With PBEsol, we obtain for substitutional Al on Si sites at the WSi$_{2}$(110)/TiN(111) interface (tetragonal WSi$_{2}$, N-terminated TiN) (one solute atom per 0.71 nm², matched at 4:9 surface cells, rotated by 0.2°, TiN strained by 1.2% and 0.4%) (remark: not checked against measurements; an idealized interface, with no sites tried inside the TiN) an energy change on moving the solute from a substitutional site in bulk WSi$_{2}$ to the most stable segregation site of -0.66 eV. Calculations on Al substituting for Si at the (103)[010] symmetric tilt grain boundary in C11b WSi2 (one solute atom per 1.00 nm²) with RPBE (remark: not checked against measurements) yield an energy change on moving the solute from a substitutional site in bulk WSi$_{2}$ to the most stable segregation site of -0.24 eV.